DFT results

Formula & Case & Theory & Wavenumber of the lowest-lying optical phonon at the Brillouin zone centre (negative if imaginary) [1/cm] \\
\hline
MoSSe & 2D sheet & vdW-DF-cx & 203.4 \\